First-principles data

formula & space group & system & functional & remark & result \\
\hline
cubic yttrium(III) selenide & Ia-3 & - & DFT (PBEsol) & - & electron effective mass 0.53 m0 \\
tetragonal Co$_2$Ti$_5$Ta & P-4m2 & - & PET-OMat-S (machine-learned potential) & - & lowest zone-center optical phonon frequency (negative if imaginary) 103.5 1/cm \\
trigonal GaTaTiC & P-3m1 & - & PET-MAD-S 1.6 (machine-learned potential) & - & ΔE$_f$ -0.8 eV atom⁻¹ \\
monoclinic PdCs$_2$IClBr$_2$ & Pm & - & PBEsol+DMFT & - & calculated band-gap energy 1.6 eV \\
cubic InAuPdZr & F-43m & (111)-plane biaxial strain: +1% & DFT (PBEsol) & - & mean atomic volume 18 Å³/atom \\
cubic Co$_4$RuMo & F-43m & - & rMS-RPBEl & doubtful & mean atomic volume 12 Å³/atom \\
trigonal ordered Ga$_{0.875}$Al$_{0.125}$Se$_{0.625}$S$_{0.375}$ & P3m1 & (0001)-plane biaxial strain: +0.75% & SOGGA & - & calculated band-gap energy 1.1 eV \\
trigonal CuEu$_2$H$_6$ & P-3m1 & - & LDA+U & - & electronic density of states near the Fermi level (within about 0.2 eV) 0.208 states/eV per atom; degree of spin polarisation around E$_F$ 29.66 %; maximum atom-resolved spin moment 6.670 μ_B \\